compound & case & functional & result \\
\hline
single gas-phase pair of neutral In and Au atoms & most stable electronic state found & scalar-relativistic r²SCAN & highest occupied molecular orbital (HOMO) energy at r = 0.4 Å -5.80 eV; highest occupied molecular orbital (HOMO) energy at r = 0.45 Å -5.97 eV; highest occupied molecular orbital (HOMO) energy at r = 0.5 Å -5.60 eV; highest occupied molecular orbital (HOMO) energy at r = 0.6 Å -2.07 eV; highest occupied molecular orbital (HOMO) energy at r = 0.7 Å -3.42 eV; highest occupied molecular orbital (HOMO) energy at r = 0.8 Å -4.50 eV \\
single gas-phase pair of neutral Ne and Ru atoms & most stable electronic state found & scalar-relativistic r²SCAN & highest occupied molecular orbital (HOMO) energy at r = 0.5 Å -5.20 eV; highest occupied molecular orbital (HOMO) energy at r = 0.6 Å -5.26 eV; highest occupied molecular orbital (HOMO) energy at r = 0.7 Å -5.03 eV; highest occupied molecular orbital (HOMO) energy at r = 0.8 Å -4.65 eV; highest occupied molecular orbital (HOMO) energy at r = 0.9 Å -4.28 eV; highest occupied molecular orbital (HOMO) energy at r = 1 Å -4.48 eV \\
single gas-phase pair of neutral N and Cl atoms & most stable electronic state found & scalar-relativistic r²SCAN & highest occupied molecular orbital (HOMO) energy at r = 0.8 Å -4.58 eV; highest occupied molecular orbital (HOMO) energy at r = 0.9 Å -4.55 eV; highest occupied molecular orbital (HOMO) energy at r = 1 Å -4.72 eV; highest occupied molecular orbital (HOMO) energy at r = 1.1 Å -4.98 eV; highest occupied molecular orbital (HOMO) energy at r = 1.2 Å -5.32 eV; highest occupied molecular orbital (HOMO) energy at r = 1.3 Å -5.71 eV \\
single gas-phase pair of neutral Li and Ni atoms & most stable electronic state found & scalar-relativistic r²SCAN & highest occupied molecular orbital (HOMO) energy at r = 0.7 Å -3.52 eV; highest occupied molecular orbital (HOMO) energy at r = 0.8 Å -3.59 eV; highest occupied molecular orbital (HOMO) energy at r = 0.9 Å -3.74 eV; highest occupied molecular orbital (HOMO) energy at r = 1 Å -3.94 eV; highest occupied molecular orbital (HOMO) energy at r = 1.1 Å -4.15 eV; highest occupied molecular orbital (HOMO) energy at r = 1.2 Å -4.22 eV \\
single gas-phase pair of neutral Ne and Ni atoms & most stable electronic state found & scalar-relativistic r²SCAN & highest occupied molecular orbital (HOMO) energy at r = 0.15 Å -7.42 eV; highest occupied molecular orbital (HOMO) energy at r = 0.2 Å -6.59 eV; highest occupied molecular orbital (HOMO) energy at r = 0.25 Å -5.92 eV; highest occupied molecular orbital (HOMO) energy at r = 0.3 Å -4.42 eV; highest occupied molecular orbital (HOMO) energy at r = 0.35 Å -7.26 eV; highest occupied molecular orbital (HOMO) energy at r = 0.4 Å -7.53 eV \\
an isolated pair of neutral V and Te atoms & lowest electronic state found & scalar-relativistic r²SCAN & highest occupied molecular orbital (HOMO) energy at r = 0.3 Å -5.08 eV; highest occupied molecular orbital (HOMO) energy at r = 0.35 Å -5.57 eV; highest occupied molecular orbital (HOMO) energy at r = 0.4 Å -5.04 eV; highest occupied molecular orbital (HOMO) energy at r = 0.45 Å -6.00 eV; highest occupied molecular orbital (HOMO) energy at r = 0.5 Å -4.99 eV; highest occupied molecular orbital (HOMO) energy at r = 0.6 Å -4.09 eV \\
single gas-phase pair of neutral La and Bi atoms & most stable electronic state found & scalar-relativistic r²SCAN & highest occupied molecular orbital (HOMO) energy at r = 1.5 Å -2.31 eV; highest occupied molecular orbital (HOMO) energy at r = 1.6 Å -3.14 eV; highest occupied molecular orbital (HOMO) energy at r = 1.8 Å -3.02 eV; highest occupied molecular orbital (HOMO) energy at r = 2 Å -3.36 eV; highest occupied molecular orbital (HOMO) energy at r = 2.2 Å -3.42 eV; highest occupied molecular orbital (HOMO) energy at r = 2.4 Å -3.43 eV \\
an isolated pair of neutral Ga and Ta atoms & lowest electronic state found & scalar-relativistic r²SCAN & highest occupied molecular orbital (HOMO) energy at r = 0.35 Å -5.77 eV; highest occupied molecular orbital (HOMO) energy at r = 0.4 Å -6.88 eV; highest occupied molecular orbital (HOMO) energy at r = 0.45 Å -6.18 eV; highest occupied molecular orbital (HOMO) energy at r = 0.5 Å -5.48 eV; highest occupied molecular orbital (HOMO) energy at r = 0.6 Å -4.20 eV; highest occupied molecular orbital (HOMO) energy at r = 0.7 Å -4.35 eV \\
an isolated pair of neutral Tc and Ir atoms & lowest electronic state found & scalar-relativistic r²SCAN & highest occupied molecular orbital (HOMO) energy at r = 0.8 Å -3.84 eV; highest occupied molecular orbital (HOMO) energy at r = 0.9 Å -4.01 eV; highest occupied molecular orbital (HOMO) energy at r = 1 Å -4.32 eV; highest occupied molecular orbital (HOMO) energy at r = 1.1 Å -4.36 eV; highest occupied molecular orbital (HOMO) energy at r = 1.2 Å -3.26 eV; highest occupied molecular orbital (HOMO) energy at r = 1.3 Å -3.58 eV \\
single gas-phase pair of neutral Al and Te atoms & most stable electronic state found & scalar-relativistic r²SCAN & highest occupied molecular orbital (HOMO) energy at r = 0.2 Å -3.10 eV; highest occupied molecular orbital (HOMO) energy at r = 0.25 Å -4.35 eV; highest occupied molecular orbital (HOMO) energy at r = 0.3 Å -5.72 eV; highest occupied molecular orbital (HOMO) energy at r = 0.35 Å -1.67 eV; highest occupied molecular orbital (HOMO) energy at r = 0.4 Å -1.72 eV; highest occupied molecular orbital (HOMO) energy at r = 0.45 Å -2.17 eV \\
single gas-phase pair of neutral He and Na atoms & most stable electronic state found & scalar-relativistic r²SCAN & highest occupied molecular orbital (HOMO) energy at r = 2 Å -2.79 eV; highest occupied molecular orbital (HOMO) energy at r = 2.2 Å -2.84 eV; highest occupied molecular orbital (HOMO) energy at r = 2.4 Å -2.89 eV; highest occupied molecular orbital (HOMO) energy at r = 2.6 Å -2.93 eV; highest occupied molecular orbital (HOMO) energy at r = 2.8 Å -2.97 eV; highest occupied molecular orbital (HOMO) energy at r = 3 Å -3.01 eV \\
single gas-phase pair of neutral Zr and Ag atoms & most stable electronic state found & scalar-relativistic r²SCAN & highest occupied molecular orbital (HOMO) energy at r = 0.3 Å -4.41 eV; highest occupied molecular orbital (HOMO) energy at r = 0.35 Å -4.42 eV; highest occupied molecular orbital (HOMO) energy at r = 0.4 Å -3.14 eV; highest occupied molecular orbital (HOMO) energy at r = 0.45 Å -3.37 eV; highest occupied molecular orbital (HOMO) energy at r = 0.5 Å -3.74 eV; highest occupied molecular orbital (HOMO) energy at r = 0.6 Å -3.22 eV \\
an isolated pair of neutral Se and Au atoms & lowest electronic state found & scalar-relativistic r²SCAN & highest occupied molecular orbital (HOMO) energy at r = 0.35 Å -3.58 eV; highest occupied molecular orbital (HOMO) energy at r = 0.4 Å -3.39 eV; highest occupied molecular orbital (HOMO) energy at r = 0.45 Å -3.85 eV; highest occupied molecular orbital (HOMO) energy at r = 0.5 Å -3.42 eV; highest occupied molecular orbital (HOMO) energy at r = 0.6 Å -2.82 eV; highest occupied molecular orbital (HOMO) energy at r = 0.7 Å -2.64 eV \\
an isolated pair of neutral Be and Xe atoms & lowest electronic state found & scalar-relativistic r²SCAN & highest occupied molecular orbital (HOMO) energy at r = 0.4 Å -2.17 eV; highest occupied molecular orbital (HOMO) energy at r = 0.45 Å -1.32 eV; highest occupied molecular orbital (HOMO) energy at r = 0.5 Å -2.83 eV; highest occupied molecular orbital (HOMO) energy at r = 0.6 Å -2.70 eV; highest occupied molecular orbital (HOMO) energy at r = 0.7 Å -2.42 eV; highest occupied molecular orbital (HOMO) energy at r = 0.8 Å -2.52 eV \\
single gas-phase pair of neutral Cl and Nb atoms & most stable electronic state found & scalar-relativistic r²SCAN & highest occupied molecular orbital (HOMO) energy at r = 0.6 Å -3.94 eV; highest occupied molecular orbital (HOMO) energy at r = 0.7 Å -3.87 eV; highest occupied molecular orbital (HOMO) energy at r = 0.8 Å -3.95 eV; highest occupied molecular orbital (HOMO) energy at r = 0.9 Å -3.93 eV; highest occupied molecular orbital (HOMO) energy at r = 1 Å -3.73 eV; highest occupied molecular orbital (HOMO) energy at r = 1.1 Å -3.35 eV \\
single gas-phase pair of neutral Ge and Br atoms & most stable electronic state found & scalar-relativistic r²SCAN & highest occupied molecular orbital (HOMO) energy at r = 0.25 Å -2.89 eV; highest occupied molecular orbital (HOMO) energy at r = 0.3 Å -2.21 eV; highest occupied molecular orbital (HOMO) energy at r = 0.35 Å -3.07 eV; highest occupied molecular orbital (HOMO) energy at r = 0.4 Å -5.55 eV; highest occupied molecular orbital (HOMO) energy at r = 0.45 Å -3.79 eV; highest occupied molecular orbital (HOMO) energy at r = 0.5 Å -2.73 eV \\